Computed values

With HISS+SOC, we obtain for a neutral W-on-Mo antisite in WMoCrC3 (P3m1) (24-atom cell) (remark: doubtful: the average over energy may be far from the value at the Fermi level itself, and can even change the other way) a density of states within about 0.4 eV of the Fermi level of 0.133 states/eV per atom.
Calculations on W₄Rh₅Zn(110) surface (P4/mmm) (3.9 Å thick) with HSE06 yield a calculated band gap of 0.0 eV.
With LDA, we obtain for Zr₄GaC₃ (P6₃/mmc) a density of states within about 0.4 eV of the Fermi level of 0.249 states/eV per atom.
Calculations on Ti₃Si (Pm3̄n) with LDA yield a density of states within about 0.4 eV of the Fermi level of 1.449 states/eV per atom.